When gaseous COCl2 (name: carbonyl chloride) is calculated with CCSD(T)//ωB97X-D3(BJ) (remark: not checked against measurements), the adiabatic electron affinity is 1.17 eV and the anion vertical detachment energy is 3.32 eV.

We ran B2GP-PLYP-D3(BJ)//ωB97X-D3(BJ) on gaseous Ru(O)H (name: hydridooxoruthenium) (remark: not checked against measurements; a ground state's spin is unsure; spin-contaminated) and found that its adiabatic electron affinity is 1.17 eV and its anion vertical detachment energy is 1.18 eV.

We ran ωB97M-V//ωB97X-D3(BJ) on gaseous SnCpMe2 (name: (cyclopentadienyl)dimethyltin) (remark: not checked against measurements) and found that its adiabatic electron affinity (the anion is rearranged) is 2.10 eV.

We ran CCSD(T)//ωB97X-D3(BJ) on gaseous RuCpMe (name: (cyclopentadienyl)(methyl)ruthenium) (remark: not checked against measurements; a ground state's spin is unsure) and found that its adiabatic electron affinity is 0.36 eV and its anion vertical detachment energy is 0.58 eV.

We ran PBE0-D3(BJ)//ωB97X-D3(BJ) on gaseous BH3(OH2) (name: aquatrihydridoboron) (remark: not checked against measurements; the ion is at best metastable; a dipole-bound anion wouldn't show in this basis) and found that its adiabatic electron affinity (the anion is in loosely held pieces) is 0.13 eV.

When gaseous RhCp(CO)(PMe3) (name: carbonyl(cyclopentadienyl)(trimethylphosphine)rhodium) is calculated with ωB97M-V//ωB97X-D3(BJ) (remark: not checked against measurements; the ion is at best metastable; a dipole-bound anion wouldn't show in this basis), the adiabatic electron affinity is -0.16 eV.

When gaseous SiF3(NH2) (name: aminotrifluorosilane) is calculated with CCSD(T)//ωB97X-D3(BJ) (remark: not checked against measurements; the ion is at best metastable; a dipole-bound anion wouldn't show in this basis), the adiabatic electron affinity is -0.92 eV.

We ran r2SCAN-D4//ωB97X-D3(BJ) on gaseous Hacac (name: acetylacetone (enol)) (remark: this method's mean absolute error is over its lab check's limit; more diffuse functions might bind the anion more; the ion is at best metastable; a dipole-bound anion wouldn't show in this basis) and found that its adiabatic electron affinity is 0.00 eV.

We ran PBE0-D3(BJ)//ωB97X-D3(BJ) on gaseous PH2F (name: fluorophosphine) (remark: not checked against measurements; the ion is at best metastable) and found that its adiabatic electron affinity is -0.34 eV and its anion vertical detachment energy is 0.86 eV.

We ran B2GP-PLYP-D3(BJ)//ωB97X-D3(BJ) on gaseous Si(CF3)F (name: fluoro(trifluoromethyl)silicon) and found that its adiabatic electron affinity is 1.37 eV.

When gaseous ZnMe(OiPr) (name: isopropoxo(methyl)zinc) is calculated with r2SCAN-D4//ωB97X-D3(BJ) (remark: not checked against measurements; the ion is at best metastable), the adiabatic electron affinity is -0.10 eV and the anion vertical detachment energy is 1.06 eV.

We ran r2SCAN-D4//ωB97X-D3(BJ) on gaseous In(NMe3) (name: (trimethylamine)indium) (remark: not checked against measurements; more diffuse functions might bind the anion more; the ion is at best metastable; a dipole-bound anion wouldn't show in this basis) and found that its adiabatic electron affinity is 0.22 eV.

When gaseous BCl3(PMe3) (name: trichloro(trimethylphosphine)boron) is calculated with r2SCAN-D4//ωB97X-D3(BJ) (remark: not checked against measurements; the ion is at best metastable; a dipole-bound anion wouldn't show in this basis), the adiabatic electron affinity (the anion is in loosely held pieces) is -0.38 eV.

We ran ωB97M-V//ωB97X-D3(BJ) on gaseous NbCl2 (name: niobium dichloride) (remark: not checked against measurements; a ground state's spin is unsure) and found that its adiabatic electron affinity is 1.46 eV and its anion vertical detachment energy is 1.49 eV.

We ran PBE0-D3(BJ)//ωB97X-D3(BJ) on gaseous SiMe2(CF3) (name: dimethyl(trifluoromethyl)silicon) (remark: this method's mean absolute error is over its lab check's limit) and found that its adiabatic electron affinity is 1.56 eV.

When gaseous CH2=C=O (name: ketene) is calculated with r2SCAN-D4//ωB97X-D3(BJ) (remark: this method's mean absolute error is over its lab check's limit; the ion is at best metastable), the adiabatic electron affinity is -0.19 eV.